Calculated properties

[transition-state theory on rev-vdW-DF2//r2SCAN+rVV10] clean tungsten (110) surface, (cyclopentadienyl)tris(dimethylamido)hafnium adsorbed on a full inhibitor layer of aniline (bound by aniline → C6H6N* + ½ H2; 2.7 per nm²), lateral cell area 1.48 nm², under 10 Pa of gas (remark: not checked against measurements; with estimated vibrations): log10 of the equilibrium fractional coverage by the intact molecule, ignoring reactions (250 °C) = -8.2
[transition-state theory on optB88-vdW//r2SCAN+rVV10] F-covered TiN(111) with all sites of the next N plane occupied by F, MoCl5 adsorbed, lateral cell area 0.93 nm², under 10 Pa of gas (remark: not checked against measurements): log10 of the equilibrium fractional coverage by the intact molecule, ignoring reactions (250 °C) = -6.6
[transition-state theory on optB88-vdW//r2SCAN+rVV10] amorphous HfO₂ with 6.7 OH/nm², HfCl4 adsorbed on a full inhibitor layer of isopropanol (bound by iPrOH + OH* → C3H7O* + H2O; 5.0 per nm²), lateral cell area 1.19 nm², under 10 Pa of gas (remark: not checked against measurements; one patch of a glass that a learned potential made; with estimated vibrations): log10 of the equilibrium fractional coverage by the intact molecule, ignoring reactions (250 °C) = -7.6
[transition-state theory on r2SCAN+rVV10] amorphous SiO₂ with Si-bound CH₃ groups at an areal density of 4.1 nm⁻², tetrakis(ethylmethylamido)hafnium adsorbed, lateral cell area 1.45 nm², under 10 Pa of gas (remark: not checked against measurements; one patch of a glass that a learned potential made; the slab may have a lower form): log10 of the equilibrium fractional coverage by the intact molecule, ignoring reactions (250 °C) = -8.0